{"compound": "a-InGaZnO4 (cooling rate 270 K/ps)", "system": "O atom (bonded to 2 In and 1 Ga; 2.86 Å from the defect) at interstitial H (charge -1; as H on metal; nearest metals Ga at 1.7 Å, In at 2.0 Å, In at 2.7 Å, Ga at 3.1 Å and Ga at 3.1 Å)", "method": "LAK on r²SCAN geometries", "remark": "such values missed their lab check; a learned potential made the glass; usually not the lowest form at this charge", "quadrupole coupling C_Q of ¹⁷O [MHz]": 4.81}